First-principles data

Q: What does r2SCAN meta-GGA give for a neutral interstitial B atom (B_i) in MoPd6Zn in P4/mmm (32-atom supercell, elemental reference states)?
A: The formation energy E_f is 0.24 eV.